Ni<sub>2</sub>Pd<sub>2</sub>TiHf<sub>2</sub>As<sub>4</sub> [#6] by DFT (r2SCAN) -> average distance from Hf to its 10 nearest neighbors 2.811 Å
HfZrNi2GaSb [Fdd2] by hybrid DFT (HSE06) -> average distance from Hf to its 10 nearest neighbors 2.819 Å